Simulation summary

According to r2SCAN, Pt$_5$Ni$_5$V$_2$ (space group C2/m) has an absolute value of the spin moment μ$_S$ at the V site (SOC included) of 0.69 μ_B and a total spin magnetic moment with spin-orbit coupling of 0.92 μB per formula unit.
According to r²SCAN+U, Ce$_4$CmO$_9$ (space group Imm2) has a magnitude of the Cm spin magnetic moment with spin-orbit coupling of 6.08 μ_B and a total spin magnetic moment with spin-orbit coupling of 7.76 μB per formula unit.
According to r²SCAN+U, LiUIBr4 (space group C2/m) has an absolute value of the spin moment μ$_S$ at the U site (SOC included) of 1.82 μ_B.
At the r2SCAN level, AmBeKF$_6$ (space group P2$_1$/m) shows an absolute value of the spin moment μ$_S$ at the Am site (SOC included) of 5.29 μ_B.
At the r²SCAN+U+rVV10 level, HfCu$_2$NaCl$_8$ (space group P$\bar{1}$) shows an absolute value of the spin moment μ$_S$ at the Cu site (SOC included) of 0.32 μ_B.
At the r2SCAN level, PtNi$_4$ (space group I4/m) shows an absolute value of the spin moment μ$_S$ at the Ni site (SOC included) of 0.85 μ_B, an absolute value of the spin moment μ$_S$ at the Pt site (SOC included) of 0.39 μ_B and a total spin magnetic moment with spin-orbit coupling of 3.50 μB per formula unit.
At the r2SCAN level, NpO$_5$P (space group Pnma) shows an absolute value of the spin moment μ$_S$ at the Np site (SOC included) of 1.67 μ_B.
At the r2SCAN level, LuCu6O8I (space group Fm-3m) shows an absolute value of the spin moment μ$_S$ at the Cu site (SOC included) of 0.45 μ_B and a total spin magnetic moment with spin-orbit coupling of 3.99 μB per formula unit.
According to r2SCAN, ScTi2AuN (space group P4/mmm) has an absolute value of the spin moment μ$_S$ at the Ti site (SOC included) of 0.17 μ_B.
At the r2SCAN level, Al$_2$PtNi$_5$ (space group Pbam) shows an absolute value of the spin moment μ$_S$ at the Ni site (SOC included) of 0.43 μ_B and a total spin magnetic moment with spin-orbit coupling of 1.91 μB per formula unit.
According to r2SCAN, Np$_3$Th$_5$S$_8$ (space group R$\bar{3}$m) has an absolute value of the spin moment μ$_S$ at the Np site (SOC included) of 3.46 μ_B and a total spin magnetic moment with spin-orbit coupling of 12.04 μB per formula unit.
At the r²SCAN+U+rVV10 level, Li2CoI4 (space group I-42m) shows an absolute value of the spin moment μ$_S$ at the Co site (SOC included) of 2.60 μ_B.
At the r²SCAN+U level, CeLiFr$_2$I$_6$ (space group Fm$\bar{3}$m) shows an absolute value of the spin moment μ$_S$ at the Ce site (SOC included) of 1.02 μ_B and a total spin magnetic moment with spin-orbit coupling of 0.99 μB per formula unit.
According to r²SCAN+U+rVV10, MnCuTlBr$_6$ (space group P312) has an absolute value of the spin moment μ$_S$ at the Cu site (SOC included) of 0.19 μ_B, an absolute value of the spin moment μ$_S$ at the Mn site (SOC included) of 4.51 μ_B and a total spin magnetic moment with spin-orbit coupling of 5.09 μB per formula unit.
At the r2SCAN level, EuPdAt4O12 (space group C2) shows an absolute value of the spin moment μ$_S$ at the Eu site (SOC included) of 6.37 μ_B and a total spin magnetic moment with spin-orbit coupling of 6.54 μB per formula unit.
According to r2SCAN, U$_2$PdS$_4$ (space group Fdd2) has an absolute value of the spin moment μ$_S$ at the U site (SOC included) of 1.82 μ_B and a total spin magnetic moment with spin-orbit coupling of 3.79 μB per formula unit.